With r2SCAN+rVV10, we obtain for TlOsO$_3$ (space group R$\bar{3}$, no. 148) a magnetic moment per atom of 0.0 μ_B/atom.
With r2SCAN+rVV10, we obtain for a (010) slab of SnHgAg₂Te₂Se₂ (space group Fmm2) (terminated by a half-occupied layer of Ag₂Te₂, with HgSnSe₂ beneath) a γ$_{surf}$ of 0.5 J m⁻².
With DFT-HSE06, we obtain for the (001) surface of Sr4Ga(CN2)N3 (space group P21/c) (ending in half a plane of Sr over half a plane of Sr, N, 2 N, Sr, SrGaCN, N, N, SrGaCN, Sr, 2 N, N and 2 Sr, from the bulk band edges) a CBM depth below vacuum of 0.0 eV.
With DFT-r2SCAN, we obtain for the Zr$_6$TiBi$_2$(11$\bar{2}$0) surface (space group P$\bar{6}$2m, no. 189) (terminated by Zr over 2 Zr) a work function Φ of 3.2 eV.
With PBE0, we obtain for a complex of copper at an interstitial site and substitutional magnesium on the aluminum site in α-Al$_2$O$_3$ (remark: Mg_Al–Cu_i can rearrange into a lower defect) a binding energy E$_b$ for (Mg$_{Al}$-Cu$_{i}$)$^{+}$ from Mg$_{Al}^{-}$ + Cu$_{i}^{2+}$ (positive if bound) of 1.14 eV and a binding energy E$_b$ for (Mg$_{Al}$-Cu$_{i}$)$^{0}$ from Mg$_{Al}^{-}$ + Cu$_{i}^{+}$ (positive if bound) of 0.66 eV.
Calculations on substitutional gallium on the tin site in 4H-SnS$_2$ with r2SCAN+rVV10 with HSE06 band edges yield a 300 K emission peak width (FWHM) for capture of a CBM electron by the 0 charge state of 0.42 eV.
With DFT-HSE06, we obtain for the ordered AlSb$_{0.75}$As$_{0.25}$(210) surface (space group P$\bar{4}$3m, no. 215) (terminated by Al over 2 Sb, from the bulk band edges) a valence band maximum below the vacuum level of 5.1 eV.
Calculations on the (111) surface of ScHf6N8 (space group Fm-3m) (ending in half a plane of Hf over 4 N) with DFT-r2SCAN yield an average surface stress (f$_{xx}$ + f$_{yy}$)/2 (positive in tension) of -1.0 N/m.